First-principles data

According to r²SCAN, La2CuZn3 (space group Fmmm) has a Zn 3d electron count per atom (filled states) of 9.9 and an occupied Zn 3d band center relative to the Fermi level of -7.35 eV. At the r2SCAN+rVV10 level, MnTi2Te6 (space group #12) shows a Te 5p electron count per atom (filled states) of 4.4 and an occupied Te 5p band center relative to the Fermi level of -2.79 eV. According to r²SCAN, LaTiSbO6 (space group #163) has a La 5d electron count per atom (filled states) of 1.0, a La 5d-band center vs. VBM (occupied states) of -2.28 eV, a La 4f electron count per atom (filled states) of 0.2, a La 4f-band center vs. VBM (occupied states) of -1.20 eV, a Ti 3d electron count per atom (filled states) of 1.9 and a Ti 3d-band center vs. VBM (occupied states) of -2.56 eV. According to r²SCAN, BaPt4Ge4 (space group #87) has a Ge 4p electron count per atom (filled states) of 2.8 and an occupied Ge 4p band center relative to the Fermi level of -4.46 eV. At the r²SCAN level, BaTaO3 (space group #221) shows a Ba 5p electron count per atom (filled states) of 5.9, an occupied Ba 5p band center relative to the Fermi level of -14.57 eV, a Ta 5d electron count per atom (filled states) of 2.8, an occupied Ta 5d band center relative to the Fermi level of -5.52 eV, an O 2p electron count per atom (filled states) of 5.0 and an occupied O 2p band center relative to the Fermi level of -6.42 eV. At the r²SCAN level, Ca3EuZr4O12 (space group #6) shows a Eu 5d electron count per atom (filled states) of 0.9, a Eu 5d-band center vs. VBM (occupied states) of -5.84 eV, a Eu 4f electron count per atom (filled states) of 6.9, a Eu 4f-band center vs. VBM (occupied states) of -0.06 eV, a Zr 4d electron count per atom (filled states) of 1.8 and a Zr 4d-band center vs. VBM (occupied states) of -6.53 eV. At the r²SCAN level, LiAc2SbO6 (space group #12) shows an Ac 6d electron count per atom (filled states) of 1.1, an Ac 6d-band center vs. VBM (occupied states) of -2.20 eV, an Ac 5f electron count per atom (filled states) of 0.4, an Ac 5f-band center vs. VBM (occupied states) of -1.91 eV, a Sb 5s electron count per atom (filled states) of 0.6 and a Sb 5s-band center vs. VBM (occupied states) of -7.18 eV. According to r2SCAN+rVV10, K4AgPu3Se8 (space group #166) has a K 3p electron count per atom (filled states) of 6.0, an occupied K 3p band center relative to the Fermi level of -13.83 eV, an Ag 4d electron count per atom (filled states) of 9.9, an occupied Ag 4d band center relative to the Fermi level of -3.11 eV, a Pu 6d electron count per atom (filled states) of 2.2 and a Pu 5f electron count per atom (filled states) of 5.1. At the r2SCAN+rVV10 level, Rb3GdBr6 (space group C2) shows a Rb 4p electron count per atom (filled states) of 6.0, a Rb 4p-band center vs. VBM (occupied states) of -8.87 eV, a Gd 5d electron count per atom (filled states) of 1.7, a Gd 4f electron count per atom (filled states) of 7.1, a Gd 4f-band center vs. VBM (occupied states) of -3.37 eV and a Br 4p electron count per atom (filled states) of 5.6. At the r²SCAN level, CuGaAl6 (space group #123) shows a Cu 3d electron count per atom (filled states) of 9.7, an occupied Cu 3d band center relative to the Fermi level of -3.88 eV, a Ga 4s electron count per atom (filled states) of 1.2, an occupied Ga 4s band center relative to the Fermi level of -5.81 eV, a Ga 4p electron count per atom (filled states) of 2.2 and an occupied Ga 4p band center relative to the Fermi level of -4.36 eV. At the r²SCAN level, Ba5Al2Sn5 (space group #12) shows a Sn 5p electron count per atom (filled states) of 3.5 and an occupied Sn 5p band center relative to the Fermi level of -1.48 eV. According to r2SCAN+U, Sr5BiNi2O10 (space group #139) has an O 2p electron count per atom (filled states) of 5.1 and an occupied O 2p band center relative to the Fermi level of -2.16 eV. At the r²SCAN level, La5Ru2Pt2 (space group #64) shows a La 5d electron count per atom (filled states) of 2.1, an occupied La 5d band center relative to the Fermi level of -2.22 eV, a La 4f electron count per atom (filled states) of 0.2, an occupied La 4f band center relative to the Fermi level of -1.68 eV, a Ru 4d electron count per atom (filled states) of 7.5 and an occupied Ru 4d band center relative to the Fermi level of -1.59 eV. According to r²SCAN, Li2AgPb (space group #216) has an Ag 4d electron count per atom (filled states) of 9.8, an occupied Ag 4d band center relative to the Fermi level of -4.95 eV, a Pb 6s electron count per atom (filled states) of 1.7, an occupied Pb 6s band center relative to the Fermi level of -8.82 eV, a Pb 6p electron count per atom (filled states) of 3.6 and an occupied Pb 6p band center relative to the Fermi level of -2.13 eV. At the r²SCAN level, ordered Sr0.25Ca0.75Ni2 (space group #160) shows a Ni 3d electron count per atom (filled states) of 9.0 and an occupied Ni 3d band center relative to the Fermi level of -1.66 eV. According to r²SCAN, Ta6Nb2Au (space group #12) has a Ta 5d electron count per atom (filled states) of 4.0, an occupied Ta 5d band center relative to the Fermi level of -1.87 eV, a Nb 4d electron count per atom (filled states) of 4.3, an occupied Nb 4d band center relative to the Fermi level of -1.89 eV, an Au 5d electron count per atom (filled states) of 9.4 and an occupied Au 5d band center relative to the Fermi level of -5.77 eV.